{"formula": "Al3ZnNiPr", "sg": "P-6m2, #187", "xc": "DFT-r2SCAN", "300 K resistivity of 8-nm-wide square nanowires calculated with the r²SCAN functional [uOhm cm]": 51.9}
{"formula": "Al2MoAs2S2", "sg": "R3m, #160", "xc": "DFT-r2SCAN", "volume per atom [Å³ per atom]": 20.8}
{"formula": "zinc-blende BeSe", "sg": "F-43m", "case": "(110) surface", "xc": "DFT-r2SCAN", "valence band maximum below the vacuum level [eV]": 6.22}
{"formula": "HfS3", "sg": "P21/m", "case": "temperature: 300", "xc": "Boltzmann equation in the hybrid HSE06+D3", "direction-averaged lattice thermal conductivity κ_lat at 300 K from the HSE06 phonon BTE [W m-1 K-1]": 14.00, "κL along the lowest-κ direction at 300 K (HSE06, BTE) [W m-1 K-1]": 2.29, "highest-to-lowest directional ratio of lattice thermal conductivity κl at 300 K obtained by solving the BTE with HSE06": 11.51, "HSE06 mean relative line width of the phonon modes at 300 K from the Peierls-Boltzmann equation [%]": 0.93, "off-diagonal share of the lattice thermal conductivity at 300 K in an HSE06 BTE calculation [%]": 0.64}
{"formula": "AlCdSbSe", "sg": "R3m, #160", "case": "temperature: 300", "xc": "Boltzmann equation in r2SCAN+rVV10", "mean κ_lat at T = 300 K obtained by solving the phonon Boltzmann equation with r2SCAN force constants [W m-1 K-1]": 8.72, "lattice thermal conductivity along the least conductive direction at 300 K (BTE, r2SCAN) [W m-1 K-1]": 7.51, "highest-to-lowest directional ratio of lattice thermal conductivity κl at 300 K obtained by solving the BTE with r2SCAN force constants": 1.24, "r2SCAN BTE mode-averaged phonon linewidth normalized by frequency at 300 K [%]": 1.07, "r2SCAN BTE coherent share of κ_lat at 300 K [%]": 0.63}
{"formula": "CuLa2SbS5", "sg": "Pnma, #62", "xc": "DFT-r2SCAN", "electronic dielectric constant": 10.68}
{"formula": "HgCd3", "sg": "Pm-3m", "case": "(221) surface", "xc": "DFT-r2SCAN", "surface energy per unit area [J/m²]": 0.43}
{"formula": "NiPbNa2O4", "sg": "C2/c, #15", "xc": "r2SCAN+U", "calculated energy gap [eV]": 1.44}
{"formula": "(100)-oriented MgCaSi surface", "sg": "Pnma, #62", "xc": "DFT-r2SCAN", "valence band maximum below the vacuum level [eV]": 2.09}
{"formula": "HgS", "sg": "Pnma, #62", "xc": "DFT-HSE06", "calculated direct band gap [eV]": 3.02, "observed": "HgS (cinnabar (alpha), P3121): band gap = 2.1 eV (direct)"}
{"formula": "AuSiP", "sg": "P6_3mc, #186", "xc": "DFT-r2SCAN", "net spin moment [μB/atom]": 0.00}
{"formula": "ordered K0.5Na1.5TaWO6", "sg": "R-3m, #166", "xc": "DFT-r2SCAN", "bulk elastic modulus [GPa]": 165}
{"formula": "RuSc6N4", "sg": "I4/mmm, #139", "xc": "phonons alone in r2SCAN, at 300 K", "electronic mean free path ℓ at T = 300 K calculated with r²SCAN [nm]": 12.3}
{"formula": "Th5Bi2La2O10", "sg": "I4/mmm, #139", "xc": "DFT-HSE06", "calculated direct band gap [eV]": 1.04, "ρ_calc [g cm⁻³]": 9.64, "energy relative to the most stable decomposition products [meV/atom]": 75}
{"formula": "BiPb2TlCs4O6", "sg": "P2_1, #4", "xc": "DFT-r2SCAN", "κph,a (300 K, r2SCAN BTE) [W m-1 K-1]": 0.72, "lattice contribution to the thermal conductivity along b at 300 K (Boltzmann transport, r2SCAN meta-GGA) [W m-1 K-1]": 0.74, "lattice contribution to the c-axis thermal conductivity at 300 K from Boltzmann transport theory at the r2SCAN level [W m-1 K-1]": 0.77, "cutoff MFP giving half of the total lattice thermal conductivity at 300 K by the BTE with the r2SCAN meta-GGA [nm]": 23.6, "average LTC at 300 K excluding isotope scattering, from r2SCAN Boltzmann transport calculations [W m-1 K-1]": 0.74, "four-phonon scattering rate of heat-carrying phonons normalized to their total rate at 300 K (Boltzmann equation, r2SCAN functional) [%]": 13.3}
{"formula": "YGeAsO6", "sg": "P312", "xc": "DFT-r2SCAN", "bulk elastic modulus [GPa]": 182}